| formula | space group | system | method | ionization energy [eV] | experimental value |
|---|---|---|---|---|---|
| monoclinic GaAlO3 | C2/m | (001) surface, 16.7 Å film | DFT-PBE | 6.8 | - |
| cubic HgTe | F-43m, cubic | (110) surface plane, film thickness 7.1 Å | SCAN | 5.1 | HgTe (F-43m): ionisation energy = 5.5 eV (photoelectric threshold) |
| InAs | - | (110) surface slab, thickness ≈ 11 Å | DFT-PBEsol | 4.9 | - |
| Ge2Sn | P-3m1, trigonal | (11-20) surface plane, 6.4 Å film with H-terminated surfaces | DFT-PBE | 4.6 | - |